the (110) IrIn3 surface in Pnma, no. 62 (8.3 Å thick) was studied in DFT (PBEsol), where its surface formation energy equals 0.96 J m-2.

The (100) surface of Mg3WRh4 in I4/mmm (4.3 Å film) was studied in r2SCAN+D3(BJ)-ATM (remark: doubtful), where its N(E) within ~0.2 eV of EF equals 0.466 states/eV per atom.

Within hybrid DFT (HSE06), a neutral N vacancy (site 5 of 5) in Nb5WCN5 in Cm, no. 8 (pure-element reservoirs, 36-atom supercell) (remark: doubtful: it includes the strain energy of another functional's geometry) is found to have a formation energy E_f of 2.80 eV.

A neutral Ni-on-Ge antisite in Sr2NiGe in R3m, no. 160 (pure-element reservoirs, 28-atom supercell) was studied in DFT (r2SCAN), where its formation energy E_f equals 1.75 eV.

Within GW (G₀W₀@r2SCAN), the (001) surface of Sc2InN3 in P4/nmm (13.6 Å film) is found to have a computed band gap Eg of 1.43 eV.

A neutral Lu vacancy (8-fold site) in Lu5Si3 in P6_3/mcm, no. 193 (32-atom host supercell, Lu-rich regime) was studied in hybrid DFT (HSE06) (remark: doubtful: it includes the strain energy of another functional's geometry), where its formation energy E_f equals 2.19 eV.

Within N12, a neutral He interstitial in Ca2AuGa in Fm-3m (32-atom cell) is found to have a N(E) within ~0.4 eV of EF of 0.583 states/eV per atom.

Within MACE-MPA-0 (machine-learned potential), Ni4Au2Ag3 in C2/m, no. 12 is found to have a cell volume per atom of 14.8 Å³/atom.

Within DFT (LDA), the (001) rocksalt YSe surface in Fm-3m, no. 225 (14.2 Å thick) is found to have a N(E) within ~0.2 eV of EF of 0.435 states/eV per atom.

A Bi dopant on a Si site (site 2 of 2) in TiRu5Si4 in P4/mmm, no. 123 (1/16 substitution) was studied in optPBE-vdW, where its N(E) within ~0.4 eV of EF equals 0.330 states/eV per atom.

An In dopant on a Ge site in post-perovskite MgGeO3 (In doping level: 16.7%) was studied in DFT (r2SCAN), where its total magnetization of the cell equals 1 μ_B and its highest spin moment of any atom equals 0.175 μ_B.

Within evGW@r2SCAN, NaCu3ZrSe2S2 in Cmm2, no. 35 is found to have a computed band gap Eg of 2.45 eV.

Within DFT (PBEsol), the (010) surface of ScHf2NiCu2Al3 in Amm2 (11.1 Å film) is found to have a surface formation energy of 2.29 J m-2.

A film, in (001) orientation, of LaPd4Sn6 (ca. 10 Å thick, in the ordered crystal's own setting, outermost Sn sites occupied by Ge) was studied in hybrid DFT (HSE06), where its computed band gap Eg equals 0.00 eV.

Ag substituting for In (11-fold site) in BaAu4In6 in P-6m2 (1 in 18) was studied in vdW-DF2 (remark: doubtful: it includes the strain energy of another functional's geometry), where its substitutional energy equals -0.17 eV.

Within EAM (force field), the (100) Co2AgCu surface in I4/mmm, no. 139 (8.9 Å thick) is found to have a surface formation energy of 1.49 J m-2.

A Ga dopant on an Al site in Zr3AlC2 MAX phase (1/6 substitution) was studied in SevenNet-0 (machine-learned potential), where its substitutional energy equals -0.31 eV.

Within DFT (r2SCAN), a Si dopant on a Ge site (next to 3 Ge, 2 Ni, 2 Pd and 2 Zr) in Zr2PdNiGe4 in Pm, no. 6 (1/16 substitution) is found to have a N(E) within ~0.4 eV of EF of 0.365 states/eV per atom.

A Ni dopant on an Au site in CrPt6Au in P4/mmm, no. 123 (1/4 substitution) was studied in DFT (r2SCAN), where its length of lattice vector a equals 3.915 angstrom, its c equals 7.879 angstrom, its avg. dopant–NN distance (12 neighbors) equals 2.763 angstrom and its ΔV/V (per-atom volumes) equals -1.147 %.

Within DFT (PBEsol), GaAl4P4As in Imm2, no. 44 (remark: doubtful) is found to have a mean electronic dielectric constant ε∞ of 9.040 and an orientationally averaged refractive index in the long-wavelength limit of 3.007.

Within DFT (PBEsol), the (110) ordered TiGe0.5Si1.5 surface in Pmm2, no. 25 (6.7 Å thick) is found to have a surface formation energy of 1.58 J m-2.

Within hybrid DFT (HSE06), MnFeSn4 in I422, no. 97 is found to have a N(E) within ~0.2 eV of EF of 0.383 states/eV per atom, a spin polarization near the Fermi level of -12.72 % and a highest spin moment of any atom of 3.647 μ_B.

ScAg2O4 in I41/a was studied in DFT (PBEsol), where its formation energy equals -1.33 eV/atom.

Within hybrid DFT (HSE06), the (100) Mg3IrCu surface in Cmcm, no. 63 (8.9 Å thick) (remark: doubtful) is found to have a N(E) within ~0.2 eV of EF of 0.376 states/eV per atom.